Computed values

We ran HSE06+D3(BJ) on ordered PtS0.5Se1.25Te0.25 (P3m1) ((0001)-plane biaxial strain: +1%) (remark: doubtful: it relaxed to a cell whose proportions differ from the given one's by over 8%) and found that its calculated E_gap is 0.00 eV.